First-principles data

When a Ga atom (bonded to 4 O; 3.88 Å from the defect) at interstitial H (charge -1; as a hydroxyl; nearest metals Ga at 2.4 Å, Ga at 2.6 Å, Zn at 2.9 Å, In at 2.9 Å and Zn at 3.0 Å) in a-InGaZnO4 is calculated with r2SCAN meta-GGA (remark: not checked against measurements; a learned potential made the glass; it may ionize in a larger cell; metals trap two of the electrons, and in HSE06 such forms are almost never as stable as charge +1; includes a lasting rearrangement of the glass; without the cell's charged background, about 0.2 eV higher per unit of positive charge; with the core hole its sign may differ), the initial-state gallium 1s core-electron binding energy minus its mean value in the film without defects is -0.22 eV and the defect-induced initial-state shift in the Ga 1s binding energy of the same atom is -0.06 eV.